Simulation summary

* Sr2IrCuO6 (I4/m), (100) surface, 5.3 Å film: r2SCAN meta-GGA (remark: not the ground state) net moment 0.0 μB/atom
* scheelite-type ErVO<sub>4</sub>: DFT (PBEsol) net moment 0.5 μB/atom